DFT results

compound  space group  system  method  remark  substitution energy E_sub [eV]
Ba2CuO3  Immm, #71  point defect Ti_Ba, on 1 of 10 sublattice sites  r²SCAN  doubtful: two programs disagree under PBEsol  -1.0
V3MnGa2C2  P3m1, #156  point defect Ti_Mn, on 1 of 4 sublattice sites  PBEsol  -  -1.3
ordered Hf0.75Zr0.25O2  I-42m, #121  point defect Sc_Zr, on 1 of 5 sublattice sites  PBEsol  -  2.6
Pt3In2  P6_3/mmc, #194  point defect Ga_Pt, on 1 of 24 sublattice sites  HSE06  doubtful: it includes the strain energy of another functional's geometry  0.6
BaB2GeO6  R-3, #148  point defect S_O, on 1 of 24 sublattice sites  r²SCAN  -  4.1
fcc Pt  -  point defect Pb_Pt, on 1 of 27 sublattice sites  HSE06  doubtful: it includes the strain energy of another functional's geometry  -0.5
δ′-NbN  P6_3/mmc, #194  point defect As_N, on 1 of 18 sublattice sites  r²SCAN  -  5.6
LaPd6Si4  P-6m2, #187  point defect Ge_Si (9-fold site), on 1 of 12 sublattice sites  HSE06  -  0.4
WTi2VC4  P-1, #2  point defect Zr_W, on 1 of 4 sublattice sites  PBEsol  -  -0.8
β-GaS  P63/mmc  Zn substituting for S, 1 in 16  BEEF-vdW  doubtful: it includes the strain energy of another functional's geometry  3.4
Ba2LaTaO6  R-3, #148  point defect Sb_Ta, on 1 of 4 sublattice sites  HSE06  doubtful: two programs disagree under PBEsol  5.2
Cu3AsS4  P-43m, #215  point defect Ge_S, on 1 of 16 sublattice sites  LDA  -  1.5
In2Al3As3Sb2  Imm2, #44  point defect P_Sb (next to 4 Al), on 1 of 10 sublattice sites  AM05  doubtful: it includes the strain energy of another functional's geometry  -0.8
NbSe2  P-6m2  Ir substituting for Nb (site 1 of 3), 1 in 12  OFR2  doubtful: it includes the strain energy of another functional's geometry  1.7
Cu2AlBS4  I-4, #82  point defect Sn_Al, on 1 of 4 sublattice sites  SevenNet-l3i5 (machine-learned potential)  -  2.1
IrBiS  Pca2_1, #29  point defect Pb_Bi, on 1 of 8 sublattice sites  optB88-vdW  -  0.6
AgCu2PS4  Pmn2_1, #31  point defect Co_Ag, on 1 of 4 sublattice sites  PBEsol  -  0.6
Ta3Mn  P4/mmm, #123  point defect Zr_Ta (13-fold site), on 1 of 24 sublattice sites  PBEsol  -  0.4
HfZr2SnS8  P3m1, #156  point defect Br_S (site 1 of 8), on 1 of 24 sublattice sites  MACE-MPA-0+D3(BJ) (machine-learned potential)  -  -0.1
Pb8SSe6Te  Cmmm, #65  point defect Sb_Se (site 2 of 2), on 1 of 12 sublattice sites  PBEsol  -  1.8
Ni2Ge  P6_3/mmc, #194  point defect Zn_Ge, on 1 of 12 sublattice sites  r²SCAN+SOC  -  0.1
YPt2B  P3_212, #153  point defect Co_Pt, on 1 of 18 sublattice sites  LDA  doubtful: it includes the strain energy of another functional's geometry  1.3
Ti2GaC MAX phase  P6_3/mmc, #194  point defect P_C, on 1 of 8 sublattice sites  r²SCAN  -  1.2
HfZr4Zn3  P4/mmm, #123  point defect Ta_Zr (next to 4 Hf, 4 Zn and 4 Zr), on 1 of 16 sublattice sites  PBEsol  -  0.6